DFT results

We ran HSE06 (relaxed in HSE06) on a single N-for-O substitution in an amorphous oxide with cation composition In:Ga:Zn = 1:4:1 (EF − E_CBM = 0, vs. ½N2 and ½O2) (remark: a learned potential made the glass; not checked against measurements, and a related check on crystals missed) and found that its root-mean-square deviation of the formation energy from its site average, charge +1 is 0.42 eV, its root-mean-square deviation of the formation energy from its site average, charge 0 is 0.21 eV and its root-mean-square deviation of the formation energy from its site average, charge -1 is 0.31 eV. When the N dopant at the O site of amorphous In-Ga-O with cation ratio In:Ga = 1:1 (EF − E_CBM = 0, vs. ½N2 and ½O2) is calculated with r²SCAN (remark: a learned potential made the glass; not checked against measurements, and a related check on crystals missed), the root-mean-square deviation of the formation energy from its site average, charge +1 is 0.55 eV and the root-mean-square deviation of the formation energy from its site average, charge -1 is 0.33 eV. We ran HSE on a single N-for-O substitution in an amorphous oxide with cation composition In:Ga:Zn = 1:1:4 (EF − E_CBM = 0, vs. ½N2 and ½O2) (remark: a learned potential made the glass; not checked against measurements, and a related check on crystals missed) and found that its root-mean-square deviation of the formation energy from its site average, charge +1 is 0.33 eV and its root-mean-square deviation of the formation energy from its site average, charge -1 is 0.33 eV. We ran HISS on N on O's site in amorphous InGaZnO4 of low density (5.53 g/cm³) (Fermi level at the conduction band minimum, against ½N2 and ½O2) (remark: a learned potential made the glass; not checked against measurements, and a related check on crystals missed; a single hole may be bound too weakly) and found that its root-mean-square deviation of the formation energy from its site average, charge 0 is 0.23 eV. We ran HSE on a single N-for-O substitution in an amorphous oxide with cation composition In:Ga:Zn = 5:1:6 (EF − E_CBM = 0, vs. ½N2 and ½O2) (remark: a learned potential made the glass; not checked against measurements, and a related check on crystals missed) and found that its root-mean-square deviation of the formation energy from its site average, charge +1 is 0.50 eV and its root-mean-square deviation of the formation energy from its site average, charge -1 is 0.30 eV. When Cl on O's site in amorphous In-Ga-Zn oxide (In:Ga:Zn = 10:1:1) (Fermi level at the conduction band minimum, against ½Cl2 and ½O2) is calculated with DD-PBE0 (remark: a learned potential made the glass; not checked against measurements; the sites that gave a value needn't be typical; some sites trap no further electrons; some of its traps are shallow in r2SCAN, and may ionise in a larger cell), the root-mean-square deviation of the formation energy from its site average, charge -1 is 0.58 eV. We ran HISS on oxygen interstitial defect in amorphous In-Ga-Zn oxide of metal composition In:Ga:Zn = 1:3:6 (EF − E_CBM = 0, Δμ = 0 with respect to ½O2) (remark: a learned potential made the glass; not checked against measurements, and a related check on crystals missed) and found that its root-mean-square deviation of the formation energy from its site average, charge 0 is 0.28 eV and its root-mean-square deviation of the formation energy from its site average, charge -2 is 0.35 eV. We ran HSE06 (relaxed in HSE06) on hydrogen interstitial defect in amorphous In-Ga-Zn oxide of metal composition In:Ga:Zn = 1:2:1 (EF − E_CBM = 0, Δμ = 0 with respect to ½H2) (remark: a learned potential made the glass; not checked against measurements; some of its traps are shallow in r2SCAN, and may ionise in a larger cell) and found that its root-mean-square deviation of the formation energy from its site average, charge -1 is 0.39 eV.